First-principles data

formula	space group	system	theory	remark	result
amorphous In-Ga-Zn oxide (In:Ga:Zn = 2:1:2)	-	91 O atoms, defect-free, quenched sample 6	r²SCAN	not checked against measurements; a learned potential made the glass	mean initial-state ΔEB(O 1s) for the 15 sites with 3 In + 1 Zn coordination (zero at the mean of all O sites) 0.11 eV; mean initial-state ΔEB(O 1s) for the 4 sites with 1 In + 2 Ga coordination (zero at the mean of all O sites) 0.17 eV; average initial-state O 1s binding energy shift of the 8 atoms coordinated by 1 In, 1 Ga and 1 Zn relative to the overall O average -0.27 eV; average initial-state O 1s binding energy shift of the 12 atoms coordinated by 1 In, 1 Ga and 2 Zn relative to the overall O average 0.26 eV; mean initial-state ΔEB(O 1s) for the 4 sites with 1 In + 3 Zn coordination (zero at the mean of all O sites) 0.29 eV
a-In–Ga–Zn–O with cation ratio In:Ga:Zn = 2:3:1	-	Ga atom (bonded to 4 O at 1.83 to 1.86 Å) (the higher in coupling of 2 such), sample 5, generated by quenching, no defect introduced	r²SCAN	such values missed their lab check; a learned potential made the glass	nuclear quadrupole coupling constant C_Q of ⁷¹Ga -9.0 MHz; EFG tensor asymmetry 0.67
In3AlAs4	P-43m	Re on In's site, an ordered alloy	HSE06	spin-orbit coupling matters here, and is left out; less sure for a partly filled d or f shell	charge-state transition level (0/+) referenced to the VBM 0.54 eV; charge-state transition level (0/+) under the CBM 0.50 eV
monoclinic Ga₂O₃	-	Pb_Ga, charge -1, on the Ga site with 6 O at 1.94 to 2.07 Å, atom: Pb with 6 O at 2.28 to 2.47 Å, part of the defect	PBEsol ΔSCF on r²SCAN geometries	such values missed their lab check, which had only other elements; the frozen core may make Pb's shifts too large	Pb 4f core-level shift with respect to Pb_Ga in the +1 charge state -2.10 eV
OH-terminated α-cristobalite SiO₂(101) bearing 4.9 single Si–OH groups per square nanometer	-	surface O atom (bonded to Si, and to Hf of the adsorbate; 0.3 Å below the adsorbate-free surface's top heavy atom) beside the adsorbed product of the step O-Hf(NEt2)3* + H2S → O-Hf(NEt2)2(SH)* + HNEt2 (earlier: Hf(NEt2)4 binds at O-H and loses NEt2 as HNEt2), surface coverage 0.61 nm⁻²	r²SCAN on r²SCAN+rVV10 geometries	the product may have lower forms	Bader charge on O in the ground state -1.48 e; O Bader charge (core-hole state, incl. hole charge) -0.84 e
the gas-phase protolysis HfF4 + CH3CH2OH → Hf(CH3CH2O)F3 + HF	-	-	collision-limit rate theory on ωB97M-V//ωB97X-D3(BJ)	this method missed its lab check on rates; no saddle was found, and the real rate may be far lower	base-10 logarithm of an upper limit to the limiting high-pressure rate constant k∞ in cm³ molecule⁻¹ s⁻¹ at 100 °C -13.2; base-10 logarithm of an upper limit to the limiting high-pressure rate constant k∞ in cm³ molecule⁻¹ s⁻¹ at 200 °C -12.4; base-10 logarithm of an upper limit to the limiting high-pressure rate constant k∞ in cm³ molecule⁻¹ s⁻¹ at 300 °C -11.9; base-10 logarithm of an upper limit to the limiting high-pressure rate constant k∞ in cm³ molecule⁻¹ s⁻¹ at 400 °C -11.5
Zn adatom on Al(110)	-	-	transition-state theory on RPBE with r²SCAN+rVV10's prefactor	the same calculation in r2SCAN+rVV10 missed its lab check on barriers	single-path hopping rate in the most favorable direction at 25 °C 6.6e+07 s⁻¹; single-path hopping rate in the most favorable direction at 100 °C 5.8e+08 s⁻¹; single-path hopping rate in the most favorable direction at 250 °C 7e+09 s⁻¹; single-path hopping rate in the most favorable direction at 400 °C 2.8e+10 s⁻¹
a-In-Zn-O (cation ratio In:Zn = 1:2)	-	Zn atom (bonded to 4 O; 3.51 Å from the defect) at an O vacancy (charge +2; the missing O was bonded to 1 In and 3 Zn; nearest metals Zn at 2.5 Å, In at 2.8 Å, Zn at 2.9 Å, Zn at 3.0 Å and Zn at 3.1 Å)	r²SCAN	not checked against measurements; a learned potential made the glass; without the cell's charged background, about 0.2 eV higher per unit of positive charge; with the core hole its sign may differ	initial-state Zn 1s core-level binding energy shift relative to the Zn average in the defect-free film 0.01 eV; Zn 1s binding energy shift in the initial-state approximation, relative to the same atom without the defect 0.23 eV
elementary step CH₃CH(CH₃)OH* ⟶ CH₃C(CH₃)OH* + H* on a Ru(0001) surface precovered with 2,4-dimethylpentadienyl (C7H11) at 1.3 nm⁻²	-	1.59 nm² cell, dmpd: 2,4-dimethylpentadienyl	optB88-vdW//rev-vdW-DF2	the same calculation in rev-vdW-DF2 missed its lab check on clean surfaces' barriers; any barrier to entering the layer is left out	energy of the activated complex relative to the reactant in the gas phase 0.08 eV
the reaction cyclo[C(CH3)(SiCl3)CHCHCHCH]* → cyclo[C(CH3)(SiCl2)CHCHCHCH]* + Cl* on Si-terminated HfSi(210) (axes b < c < a)	-	-	optB88-vdW//rev-vdW-DF2	not checked against measurements	ΔrE for separately adsorbed species -2.00 eV
glassy HfAl₂O₅	-	reaction Hf-O + H2 → Hf-H + H-O of one molecule with one Hf-O bond, single representative site, r(Hf–O) = 2.11 Å, 7 O on the attacked Hf, 2 Al + 1 Hf on the leaving O, angles to the bond 100°/101°	PBE0-D3(BJ) on r²SCAN+rVV10 geometries	the same calculation in r2SCAN+rVV10 missed its lab check on reaction energies; a learned potential made the glass; other bonds change too; the search is unsure in glasses with a metal; the attacked bond doesn't fully break	reaction energy relative to the gas-phase molecule and the pristine glass (negative = exothermic) 2.07 eV
migration of W along a Σ3 [11̄0](111) symmetric tilt grain boundary in fcc-Ir	-	-	r²SCAN	this method missed its lab check	migration energy of the W–vacancy pair on Ir sites along [11̄0] 2.95 eV; migration energy of the W–vacancy pair on Ir sites along [112̄] 2.95 eV
MnCl₂(s)	R-3m	etch reaction MnCl2(s) + 2 N2H4(g) → MnCl2(N2H4)2(g)	rev-vdW-DF2//r²SCAN+rVV10	only r2SCAN+rVV10 has a lab check's verdict	overall energy of reaction per atom etched -0.24 eV
monoclinic HfO2	P21/c	C on O's site next to Nb on Hf's site, charge -2, spin 1/2, on the O site with 4 Hf at a mean 2.20 Å, about C1 symmetry, nucleus: Hf with 7 O at 2.05 to 2.27 Å, 3.43 Å from the atom with the most spin	r²SCAN on HSE06 geometries	-	atomic spin population (Voronoi partitioning) 0.006 electrons
CO* decomposition to C* and O* over fluorine-covered Mo(110) (10.7 F adatoms per nm²)	-	lateral cell area: 1.12 nm²	harmonic transition-state theory on optB88-vdW//rev-vdW-DF2	the same calculation in rev-vdW-DF2 missed its lab check on clean surfaces' barriers; the layer rearranges into a higher form than its reference, and a lower one may exist; the layer has a lower arrangement that the search missed	200 °C forward rate constant, log10(k/s⁻¹) -1.3; 300 °C forward rate constant, log10(k/s⁻¹) 0.9; 400 °C forward rate constant, log10(k/s⁻¹) 2.5
a-In–Ga–Zn–O with cation ratio In:Ga:Zn = 1:3:6	-	In atom (neighbours O at 2.05, 2.07, 2.14, 2.24, 2.33 and 2.60 Å; nearest metal Zn at 2.98 Å), sample 5, generated by quenching, no defect introduced	r²SCAN ΔSCF	not checked against measurements; a learned potential made the glass	core-electron binding energy shift ΔCEBE of In 3d from the In mean in the defect-free film 0.41 eV